Simulation summary

According to r²SCAN+rVV10, the reaction Ge-Ge + HCl → Ge-Cl + H-Ge of one molecule with one Ge-Ge bond in GeSe glass (at one 2.6 Å bond picked for a low transition state, with the attacked Ge bonded to 3 Se and 1 Ge, and the leaving Ge to 2 Se and 1 Ge at angles of 92° and 93° to the bond, with the molecule beside it, before it reacts) (remark: a learned potential made the glass) has a QTAIM charge of the attacked Ge center of 0.69 e, a q_Bader(leaving Ge) of 0.61 e, a Bader charge of the molecule-derived Cl of -0.48 e and a q_Bader(transferred H) of 0.33 e.